dissociation of adsorbed SiH3Cl into SiH3* and Cl* on Si-terminated Mo5Si3(110)
functional: harmonic transition-state theory on RPBE//rev-vdW-DF2
remark: a lower path, on which other bonds change too, may exist; it probably has a faster way to split
log10 k_fwd (s⁻¹) at 200 °C: -0.2
log10 k_fwd (s⁻¹) at 300 °C: 2.0
log10 k_fwd (s⁻¹) at 400 °C: 3.6
log10 of the backward rate constant in site⁻¹ s⁻¹ at 300 °C and unit coverages: -3.9
base-10 logarithm of the reactive sticking coefficient at 300 °C: -9.8

Bi impurity at the coincidence-matched Cu(111)/Ta(110) (bcc) heterointerface, interfacial solute density of one atom per 0.78 nm², 14:10 surface cells in coincidence at 10.2°, tantalum layer strained by 3.1% and -2.7%
functional: r²SCAN
remark: not checked against measurements; an idealized interface, with no sites tried inside the Ta
minimum segregation energy over all sites, relative to a substitutional site in bulk Cu (negative if bound): -0.64 eV

CuCl* + Si* -> Cu* + SiCl* on copper(111)
functional: r²SCAN+rVV10//rev-vdW-DF2
remark: this method puts whole depositions too far uphill
energy of reaction with all species adsorbed separately: -0.09 eV

Ca/1H-MoS2 free-standing monolayer with a four-S vacancy cluster made of two adjacent empty columns (one Ca atom)
functional: r²SCAN+rVV10
remark: this method missed its lab check; a lower state that displaces an atom of the sheet isn't counted
E_sheet + E_free atom − E_sheet+atom at the most stable site: 4.52 eV
most favorable site energy measured from bulk calcium: -2.28 eV
energy at the global minimum site vs. adatom on the pristine sheet: -2.75 eV